H-passivated Si(001)-2×1, reaction Si2Cl6(g) + H* → SiCl3* + SiHCl3(g) (exchange with a surface group; the two bonds swap partners) at a surface Ge atom next to Si, 2.36 nm² cell by r2SCAN+rVV10 (remark: not checked against measurements) -> energy change on reactant adsorption (adsorbed minus separated) -0.48 eV, reaction energy from separated reactants to separated products -0.64 eV, ΔE_rxn from separated reactants to products still adsorbed on the surface -0.95 eV, energy required to desorb the gaseous product 0.31 eV
molybdenum (Im-3m), vacancy, in a larger cell of 250 sites by RPBE (remark: the same calculation in r2SCAN missed its lab check on diffusion in compounds, but not in pure metals) -> migration energy ΔEm 1.20 eV
wurtzite beryllium oxide (P63mc) by PBEsol -> O-Be bond length (3 nearest Be atoms) 1.65 Å, O–Be bond-stretching stiffness for each of the 3 Be atoms closest to O 5.6 eV/Å², distance between O and its 4th closest Be neighbour 1.65 Å, bond-stretching force constant k between O and its 4th closest Be atom 5.1 eV/Å²
densified amorphous SiO2, one HF molecule, at one cell's lowest site, centred 2.58 Å from the nearest atom of the undisturbed glass, closest contact H to O 1.66 Å, at rest by r2SCAN+rVV10 (remark: the glass is a bond-switching model) -> molecular Bader charge -0.04 e, intramolecular bond length 0.954 Å, displacement of the most displaced atom of the amorphous host 0.05 Å, deformation energy of the glass 0.07 eV
BN adsorbed on Si-terminated tetragonal MoSi2(112) by RPBE//rev-vdW-DF2 (remark: the same calculation in rev-vdW-DF2 missed its lab check) -> formation energy relative to BH3(g), NH3(g) and H2(g) 0.00 eV
amorphous HfO2 with 6.7 OH per nm², tetrakis(dimethylamido)hafnium adsorbed on a full inhibitor layer of 1,2,4-triazole (bound by triazole + OH* → C2H2N3* + H2O; 4.2 per nm²), less one molecule per cell,, 1.19 nm² cell by transition-state theory on HSE06-D3(BJ)//r2SCAN+rVV10 (remark: not checked against measurements; one patch of a glass that a learned potential made; with estimated vibrations) -> log10 k_des (k_des in s⁻¹) for desorption of the intact molecule at 150 °C 12.6
wurtzite Al0.83Sc0.17N with 16.7% La on the cation sublattice, stress-free, one quasi-random Al32Sc8La8N48 cell by r2SCAN (remark: the same calculation in r2SCAN+rVV10 missed its lab check) -> thickness-mode electromechanical coupling coefficient kt² 9.6 %
oxygen vacancy near the Al2O3/Si(001) interface, 6.7 Å into the amorphous Al2O3 from interface 1, the upper (001) face of Si against Al2O3, at a site bonded to 3 Al, Fermi level at the VBM of Si, against O2 molecules by HISS (remark: one site in one model; includes a wider rearrangement of the stack; not converged with the cell's size; a lower structure may be missing; not checked against measurements) -> formation energy (q = +2) 4.48 eV
OH-terminated amorphous Al2O3 (7.2 OH nm⁻²), inhibitor layer of benzenethiol (bound by PhSH + OH* → C6H5S* + H2O), 1.11 nm² cell by HSE06-D3(BJ)//r2SCAN+rVV10 (remark: r2SCAN+rVV10 missed its lab check on layers' densities and losses; one patch of a glass that a learned potential made; the full layer is unfavourable at 200 °C and 100 Pa; the slab has a lower form) -> reaction energy per newly adsorbed molecule as the surface density rises from 1.8 to 2.7 molecules/nm² 0.01 eV, reaction energy per newly adsorbed molecule as the surface density rises from 2.7 to 3.6 molecules/nm² 0.06 eV
gaseous In(CF3)2, name: bis(trifluoromethyl)indium by ωB97M-V//ωB97X-D3(BJ) -> In 5p character of the orbital vacated on vertical ionization 34 %, In 5s character of the orbital vacated on vertical ionization 29 %, C 2p character of the orbital vacated on vertical ionization 11 %, F 2p character of the orbital vacated on vertical ionization 10 %, C 2s character of the orbital vacated on vertical ionization 8 %, vacated-MO fraction outside the free atoms' occupied AO shells (vertical ionization) 8 %
surface reaction CH3C(CH)CH3_ads → CH3C(C)CH3_ads + H_ads on single-crystal Ir(111) by RPBE//rev-vdW-DF2 (remark: the top lies below the separated reactants or products) -> ETS − EIS, with the adsorbed reactant as initial state -0.01 eV
perovskite BaTiO3 with 7 Ba replaced by Ca in a supercell of 8 formula units, one quasi-random cell, stress-free by LDA (remark: not checked against measurements) -> excess energy over a mechanical mixture of 0.125 perovskite BaTiO3 and 0.875 perovskite CaTiO3 101.1 meV per formula unit
intermediate formed when SiCl4 undergoes gas-phase ligand exchange with AlH3 to yield SiHCl3 and AlH2Cl, singlet, with both the old and the new bonds by PW6B95-D3(BJ)//ωB97X-D3(BJ) (remark: not checked against measurements) -> enthalpy relative to the separated reactants at 298 K -4.3 kJ/mol
clean (-111) facet of m-ZrO2, etch step *Zr + *OH + HCl(g) → *Zr-Cl + H2O(g) (HCl turning OH into H2O; once the site has reacted with 1 HCl), 1.33 nm² cell by transition-state theory on RPBE//r2SCAN+rVV10 (remark: not checked against measurements; the products lie above the transition state) -> log10 of the rate in s⁻¹ at which a free site reacts over the barrier with the gas at 1 Torr, 600 °C 2.2
Ni5Al3 (Cmmm), 0.2 at.% excess Ni, with the a axis shorter than b by PBEsol + transition-state theory with r2SCAN vibrations (remark: the same calculation in r2SCAN missed its lab check on diffusion in compounds; a lower path may exist) -> activation energy for net-transport (non-tracer) diffusion of Ni along the c axis at 300 °C 3.09 eV, log10 of the mass-transport (non-tracer) diffusion coefficient of Ni along the c axis in cm²/s at 100 °C -41.8, log10 of the mass-transport (non-tracer) diffusion coefficient of Ni along the c axis in cm²/s at 300 °C -27.6, log10 of the mass-transport (non-tracer) diffusion coefficient of Ni along the c axis in cm²/s at 400 °C -23.5
the aqueous oxidation of the Ge-Ge bond of Ge(GeH3)2F-GeH3 (a cluster model of germanium) by H2O2, 3 further explicit waters, etchant at 1 mol/L, multistep oxidation by PBE0-D3(BJ)/SMD//B3LYP-D4 (remark: this method missed its lab check) -> Gibbs free energy of association of the separated reactants into the reactant complex at 25 °C 25.8 kJ/mol, relative Gibbs energy of the intermediate adduct (25 °C, separated reactants taken as zero) 73.6 kJ/mol, free energy of the second transition state (formation of the Ge-O bond with cleavage of the Ge-Ge and O-O bonds) with respect to the isolated reactants at 25 °C 123.4 kJ/mol, free energy of the product complex with respect to the isolated reactants at 25 °C -332.9 kJ/mol
V_N near the interfaces of Si3N4 on polar-terminated GaN, 4.0 Å into the amorphous Si3N4 from interface 2, the N face, (000-1), of GaN against Si3N4, at a site bonded to 3 Si, Fermi level at the VBM of GaN, against N2 molecules by r2SCAN (remark: one site in one model; not checked against measurements) -> formation energy (q = +2) -0.83 eV, formation energy (q = +1) -0.12 eV, formation energy (q = 0) 2.92 eV
Ta vacancy in amorphous Cu50Ta50, mean over sites by r2SCAN (remark: not checked against measurements; a learned potential made the glass; only 2 sites gave a value; sites were chosen for an easy hop of the host's atom) -> Em (adjacent Ta atom into the vacancy) 0.42 eV
YAl (Pm-3m), r2SCAN structure by HSE06 + Boltzmann transport with a constant relaxation time (remark: the same calculation in r2SCAN missed its lab check on Hall coefficients for a constant mean free path) -> initial slope dρ_H/dB of the ordinary Hall resistivity at 295 K (negative if electron-like) -5.79 ×10⁻¹⁰ m³/C
isolated neutral Br–Bi atom pair, lowest electronic state found, classical scattering by the repulsive part of the potential, by centre-of-mass energy by scalar-relativistic CCSD(T) (remark: not checked against measurements) -> σMT(E = 100 eV) 5.54 Å², σMT(E = 300 eV) 3.51 Å², σMT(E = 1000 eV) 1.98 Å², σMT(E = 3000 eV) 1.08 Å²
Cu(111)/double-layer graphene coincidence interface containing S, most stable interstitial site, one solute atom per 0.66 nm², matched at 12:13 surface cells, rotated by 16.1°, graphene strained by -1.5% and -1.5% by r2SCAN+rVV10 (remark: not checked against measurements; an idealized interface, with no sites tried inside the graphene) -> impurity segregation energy with respect to the substitutional position in bulk Cu (negative = attractive) -0.69 eV
β-Si3N4(0001) with 6.0 NH2 and 6.0 NH per nm², etch step (*N)2(*NH)SiF + CH2F2(g) → (*N)2SiF2 + *NH(CH2F) (CH2F2 breaking the Si-N back bond (to *NH)), 1.50 nm² cell by HSE06-D3(BJ)//r2SCAN+rVV10 (remark: not checked against measurements) -> energy of adsorption before the reaction step (negative if bound) -0.25 eV
reaction of Rh(CH3CH(CH2)CH3)Cl2* with H* to form RhCl2* and CH3CH(CH3)CH3* on Al/Rh-terminated RhAl(110) by optB88-vdW//rev-vdW-DF2 (remark: the same calculation in rev-vdW-DF2 missed its lab check) -> activation barrier with respect to the separately adsorbed reactants 0.75 eV
Al solute atom at the [0001]-tilt Σ7 (21-30) symmetric GB in hexagonal close-packed Ru, one solute atom per 0.61 nm² by r2SCAN (remark: not checked against measurements; the host has moments that may be an artifact) -> energy change on moving the solute from a substitutional site in bulk Ru to its most stable site on either fracture surface -1.40 eV
Rh(OAc)⁻ formation through loss of neutral OAc in DEA to gaseous Rh(OAc)2 by ωB97M-V//ωB97X-D3(BJ) (remark: not checked against measurements; a ground state's spin is unsure) -> thermochemical threshold at 0 K 3.24 eV
gaseous Hf(OtBu)4⁻, doublet, anion of: tetrakis(tert-butoxo)hafnium by ωB97X-D3(BJ) (remark: the ion is at best metastable) -> ZPE 13.651 eV
reactant complex of the gas-phase reaction Hf(MeCp)2(CH3)2 + Si(O)(OSiH3)2 → Hf(OSi(CH3)(OSiH3)2)(MeCp)2(CH3), singlet; second reactant: a molecular model of a silanone, which is an Si=O; surface modeled: silica by ωB97X-D3(BJ) -> distance between the Hf and C atoms whose bond is broken in the reaction 2.46 Å, Hf-C Mayer bond order (bond broken by the reaction) 0.66, Hf–O separation for the bond created by the reaction 4.43 Å, hafnium-oxygen bond order from Mayer analysis for the bond that the reaction forms 0.00, Si–C separation for the bond created by the reaction 1.93 Å, silicon-carbon bond order from Mayer analysis for the bond that the reaction forms 0.85
gas-phase reaction Si(CH3)3(NHSi(CH3)3) + cyclo[NHSiH2NHSiH2] → Si(CH3)3(NHSiH2NHSiH2NHSi(CH3)3), second reactant: a molecular model of a silazane ring of two Si; surface modeled: silicon nitride by transition-state theory with Eckart tunneling on PW6B95-D3(BJ)//ωB97X-D3(BJ) (remark: not checked against measurements; a structure keeps a stray imaginary mode) -> decadic logarithm of the reaction rate constant in cm³ per molecule per second at 100 °C in the high-pressure limit -27.7, decadic logarithm of the reaction rate constant in cm³ per molecule per second at 200 °C in the high-pressure limit -25.6, decadic logarithm of the reaction rate constant in cm³ per molecule per second at 300 °C in the high-pressure limit -24.2, decadic logarithm of the reaction rate constant in cm³ per molecule per second at 400 °C in the high-pressure limit -23.1
polar orthorhombic (Pca21) ZrO2 with Sr on 3.12% of the cation sites and compensating vacancies on 1.56% of the O sites, clamped to the polar phase's (111) plane at +3% biaxial strain, in its own lowest orientation, one quasi-random Zr31SrO63 cell by r2SCAN (remark: not checked against measurements) -> shortest edge length of the pseudo-cubic unit cell 5.143 Å, bpc (apc ≤ bpc ≤ cpc) 5.164 Å, longest pseudocubic axis 5.361 Å
4H-silicon carbide, S-on-Si substitution, on the quasi-cubic site of Si, net spin 0 μB at charge 0 and 1 μB at charge -1, in a metastable form at charge 0 by DD-r2SCAN (remark: such barriers missed their lab check, and real ones can be far lower) -> Marcus-theory energy barrier to electron capture, initial charge 0 0.00 eV
one gallium atom on an unsupported 1T-phase HfSe2 monolayer with one selenium vacancy on the upper side by HSE06+rVV10 on r2SCAN+rVV10 geometries (remark: the same calculation in r2SCAN+rVV10 missed its lab check) -> binding energy at the most stable site, relative to the free atom (positive = bound) 2.32 eV, ETS (through-sheet penetration, free atom = 0) -0.28 eV, ΔE at the most stable site, relative to an adatom on the defect-free sheet -0.12 eV, saddle-point energy for permeation through the sheet, relative to an adatom on the pristine sheet 1.91 eV
gas-phase reaction of Rh(CH2CHCH2)3 with (CH3)2NNH2 to form Rh(CH3N(CH3)NH)(CH2CHCH2)2 by proton transfer and CH3CHCH2 elimination by r2SCAN-D4//ωB97X-D3(BJ) (remark: the same calculation in ωB97M-V missed its lab check on activation energies) -> activation enthalpy at 298 K relative to the separated reactants on the singlet surface 46.1 kJ/mol